- orthorhombic Y3Si5ON9 (space group Pbcm, #57): r²SCAN D_calc 4.26 g/cc, energy above the lowest-energy combination of other phases -26 meV per atom, cohesive energy (E_coh) 6.30 eV/atom
- orthorhombic OsSi2 (space group Cmce, #64): r²SCAN D_calc 9.66 g/cc, energy above the lowest-energy combination of other phases -105 meV per atom, cohesive energy (E_coh) 6.30 eV/atom; vs measured: density 9.66 g/cm³ (orthorhombic, X-ray density, X-ray diffraction)
- Pb4SnTeS4 (space group R3m): r²SCAN D_calc 7.21 g/cc, energy above the lowest-energy combination of other phases 30 meV per atom, cohesive energy (E_coh) 3.43 eV/atom
- monoclinic Ag2MgSiTeS3 (space group Cm, #8): r²SCAN D_calc 4.32 g/cc, energy above the lowest-energy combination of other phases 127 meV per atom, cohesive energy (E_coh) 3.53 eV/atom
- PtTe (space group R-3m): vdW-DF-cx D_calc 11.86 g/cc, energy above the lowest-energy combination of other phases -1 meV per atom, density of states at the Fermi level 0.48 per eV per atom
- YPd (space group Cmcm): r²SCAN D_calc 7.26 g/cc, energy above the lowest-energy combination of other phases -61 meV per atom, cohesive energy (E_coh) 5.04 eV/atom, density of states at the Fermi level 0.65 per eV per atom
- tetragonal LaNi2Si2 (space group P4/nmm, #129): r²SCAN D_calc 6.45 g/cc, energy above the lowest-energy combination of other phases -7 meV per atom, cohesive energy (E_coh) 5.29 eV/atom, density of states at the Fermi level 0.64 per eV per atom
- orthorhombic Ti2GaSi3 (space group Amm2, #38): r²SCAN D_calc 4.75 g/cc, energy above the lowest-energy combination of other phases 10 meV per atom, cohesive energy (E_coh) 4.90 eV/atom, density of states at the Fermi level 0.32 per eV per atom
- hexagonal Sc2Fe3Si (space group P6_3/mmc, #194): r²SCAN D_calc 5.45 g/cc, energy above the lowest-energy combination of other phases -46 meV per atom, cohesive energy (E_coh) 4.89 eV/atom, density of states at the Fermi level 0.20 per eV per atom
- tetragonal Zr2Cd (space group I4/mmm, #139): r²SCAN D_calc 7.34 g/cc, energy above the lowest-energy combination of other phases -5 meV per atom, cohesive energy (E_coh) 4.27 eV/atom, density of states at the Fermi level 0.89 per eV per atom
- monoclinic La3SnTe2 (space group C2/c, #15): r2SCAN+rVV10 D_calc 6.34 g/cc, energy above the lowest-energy combination of other phases -13 meV per atom, cohesive energy (E_coh) 5.13 eV/atom, density of states at the Fermi level 0.37 per eV per atom
- monoclinic Cu2Nb2O7 (space group C2/c, #15): r2SCAN+U D_calc 4.69 g/cc, energy above the lowest-energy combination of other phases 85 meV per atom
- orthorhombic LaYPd4 (space group Cmcm, #63): r²SCAN D_calc 8.91 g/cc, energy above the lowest-energy combination of other phases 32 meV per atom, cohesive energy (E_coh) 4.93 eV/atom, density of states at the Fermi level 0.28 per eV per atom
- orthorhombic Ag2SiO3 (space group Cmc2_1, #36): r²SCAN D_calc 6.01 g/cc, energy above the lowest-energy combination of other phases 43 meV per atom, cohesive energy (E_coh) 4.70 eV/atom; vs measured: Ag2SiO3 (orthorhombic, P212121): density 6070 kg/m³
- orthorhombic Cs3In2Sb2 (space group Immm, #71): r2SCAN+rVV10 D_calc 4.65 g/cc, energy above the lowest-energy combination of other phases 38 meV per atom, cohesive energy (E_coh) 2.41 eV/atom, density of states at the Fermi level 0.41 per eV per atom
- 27R-SiC: r²SCAN D_calc 3.22 g/cc, energy above the lowest-energy combination of other phases -299 meV per atom, cohesive energy (E_coh) 6.44 eV/atom; vs measured: density 3.21 g/cm³ (27R); SiC (phase not stated): cohesive energy 295 kcal/mol (four-coordinate structure)
- tetragonal CuAlSiSe4 (space group I-4, #82): r²SCAN D_calc 4.43 g/cc, energy above the lowest-energy combination of other phases 9 meV per atom, cohesive energy (E_coh) 3.83 eV/atom; vs measured: CuAlSiSe4 (tetragonal): density 4.23 g/cm³
- orthorhombic Zr3BeO (space group Cmcm, #63): r²SCAN D_calc 6.24 g/cc, energy above the lowest-energy combination of other phases 8 meV per atom, cohesive energy (E_coh) 6.01 eV/atom, density of states at the Fermi level 0.77 per eV per atom
- orthorhombic Ba2Al3Ge (space group Pmm2, #25): r²SCAN D_calc 3.93 g/cc, energy above the lowest-energy combination of other phases 28 meV per atom, cohesive energy (E_coh) 3.55 eV/atom, density of states at the Fermi level 0.49 per eV per atom
- orthorhombic HfMnGe (space group Pnma, #62): r²SCAN D_calc 10.27 g/cc, energy above the lowest-energy combination of other phases 9 meV per atom, cohesive energy (E_coh) 5.11 eV/atom, density of states at the Fermi level 0.26 per eV per atom
- BaZnOTe (space group R3m): r²SCAN D_calc 5.53 g/cc, energy above the lowest-energy combination of other phases 34 meV per atom, cohesive energy (E_coh) 4.00 eV/atom
- Y5Re2O12 (space group C2/m): r²SCAN D_calc 6.74 g/cc, energy above the lowest-energy combination of other phases -15 meV per atom, cohesive energy (E_coh) 6.86 eV/atom
- YCo9Si2 (space group I41/amd): r²SCAN D_calc 7.65 g/cc, energy above the lowest-energy combination of other phases 96 meV per atom, cohesive energy (E_coh) 4.89 eV/atom, density of states at the Fermi level 0.70 per eV per atom
- monoclinic Y2FeGaO6 (space group P2_1/c, #14): r2SCAN+U D_calc 5.94 g/cc, energy above the lowest-energy combination of other phases 25 meV per atom